Computed values

According to PET-MAD-S 1.6 (machine-learned potential), Ru3 Si2 Zn1 (P4/mmm) has a formation energy of -0.52 eV/atom. At the DFT-r2SCAN level, Ag1 O8 P2 Rh1 (P-1) shows a lattice constant a of 4.763 Å, a lattice constant b of 4.763 Å and a lattice constant c of 6.931 Å.